At the HSE12s level, VCrB2 (Amm2, No. 38) (10 GPa) shows a DOS within ~0.2 eV of EF of 0.314 states/eV per atom and a ⟨vF⟩ of 5.216 10⁵ m/s.

At the HSEsol level, Cd2HgSe3 (Cc, No. 9) ((001) plane strained biaxially by +1.5%) shows a theoretical minimum direct band gap of 0.764 eV, a strain energy per atom of 3.702 meV/atom and an average in-plane stress (σxx + σyy)/2 (tensile > 0) of 1.395 GPa.

At the r2SCAN level, Zr4CN (Cmmm, No. 65) ((010) plane strained biaxially by +2%) shows an average volume per atom of 17.1 Å^3/atom.

At the r2SCAN+D3(BJ)-ATM level, ZrNbCN (P2_1/m, No. 11) shows a formation energy of -1.29 eV atom⁻¹.

According to PBEsol, AgGa2AsSe2 (I-4m2, No. 119) (remark: without LO-TO splitting) has an ω_max(Γ) of 266 cm^-1.

According to PET-MAD-S 1.6 (machine-learned potential), AgCuAl (Ama2, No. 40) has an average volume per atom of 14.3 Å^3/atom.

At the r2SCAN level, NbTa2MoB4 (Amm2) shows a DOS within ~0.2 eV of EF of 0.294 states/eV per atom.

According to vdW-DF, MgTe (R-3m) (+1% uniaxial strain along [11-20]) has a softest optical mode frequency at q = 0 (negative if unstable) of 53.52 cm^-1.

At the r2SCAN level, CaHfSb2 (Cm, No. 8) shows an average volume per atom of 28.4 Å^3/atom.

According to LDA+SOC, Be5Zr (P6/mmm, No. 191) has a DOS within ~0.2 eV of EF of 0.291 states/eV per atom.

According to r2SCAN+D3(BJ)-ATM, Al2SeSBr2 (P-1, No. 2) has a formation energy of -1.30 eV atom⁻¹.

According to rVV10, Y2ZnCo3 (R-3m, No. 166) (remark: doubtful) has a formation energy of -0.21 eV atom⁻¹.

At the rMS-RPBEl level, Hf4AgZn (P4/mmm, No. 123) shows a DOS within ~0.2 eV of EF of 0.600 states/eV per atom.

At the PBEsol level, GdSc4 (I4/mmm, No. 139) (remark: not the ground state) shows an average volume per atom of 24.8 Å^3/atom.

According to HSE06, VRu2Zn (P4/mmm, No. 123) (-1% uniaxial strain parallel to [110]) has a softest optical mode frequency at q = 0 (negative if unstable) of 88.75 cm^-1.

According to HSEsol, MgNbCo2 (P4/mmm, No. 123) (at the lattice parameters of MgNbPt2) (remark: without LO-TO splitting) has an ω_max(Γ) of 238 cm^-1.